compound & symmetry & system & method & remark & WF [eV] \\
\hline
Hf₂MoZn₂ & Cmmm & (100) facet, t_film = 5.4 Å & r2SCAN+SOC & - & 3.90 \\
Cu₂PdPt₈ & C2/m & (100) facet, t_film = 13.4 Å & PBEsol & - & 5.19 \\
AsS₂Sn₆Te₃ & C2/m & (010) facet, t_film = 19.1 Å & r2SCAN & - & 4.58 \\
InV₂ & I4/mmm & (110) facet, t_film = 11.2 Å & HSE06 & - & 4.53 \\
O₅Sc₆ & C2/m & (010) facet, t_film = 4.7 Å & PBEsol & - & 2.88 \\
Au3Ga2Al & - & (001) film, about 10 Å thick ({001} on the underlying tetragonal axes), with Ag for the outermost Au & HSE06 & doubtful & 3.54 \\
Mo₂PtTi₃ & P4/mmm & (110) facet, t_film = 4.4 Å & PBEsol & - & 4.40 \\
Co₂Ni₅Pd₂ & C2/m & (100) facet, t_film = 5.1 Å & PBEsol+SOC & - & 4.51 \\
NaGeSb & P63mc & (10-10) surface, 10.4 Å film & LDA & - & 3.66 \\
Ba3SrCa2 & P4/mmm & (110) surface, 6.6 Å film & r2SCAN & - & 2.29 \\
GeSc₆Te₅ & C2/m & (010) facet, t_film = 12.2 Å & SOGGA & - & 3.33 \\
AuInSc & P-62m & (10-10) facet, t_film = 4.4 Å & PBEsol & - & 4.11 \\
MnSe & P63/mmc & (11-20) surface, 7.5 Å film & r2SCAN & not the ground state & 4.88 \\
Ir₄Ru & I4/m & (110) facet, t_film = 8.5 Å & HSE06 & - & 5.12 \\
LaMgSi₂ & I4₁/amd & (110) facet, t_film = 4.5 Å & r2SCAN+SOC & - & 3.50 \\
PdZn₅ & Amm2 & (110) facet, t_film = 7.0 Å & TASK & - & 4.30 \\
CaAg4Zn2 & I4/mmm & (101) surface, 12.5 Å film & r2SCAN+rVV10 & - & 4.26 \\
Br₆Cs₂Tc & - & (110) slab, approximately 11 Å thick, indexed in the unit cell of the ordered structure & PBEsol & - & 5.32 \\
V2Pd3 & Cmcm & (110) surface, 8.9 Å film & MS-B86bl & - & 3.82 \\
1T-SSeTi & - & isolated sheet, 1L & rev-vdW-DF2 & doubtful & 5.60 \\
CoCu₂Ni₃ & P4mm & (110) facet, t_film = 7.0 Å & GAM & - & 4.47 \\
CaCu2Al2 & P4/nmm & (100) surface, 6.2 Å film & MS-PBEl & - & 3.55 \\
CoGaZr₄ & P4/mcc & (101) facet, t_film = 6.2 Å & PBEsol & - & 3.74 \\
AgAu & Pmma & (100) facet, t_film = 11.9 Å & HSE06 & doubtful & 4.76 \\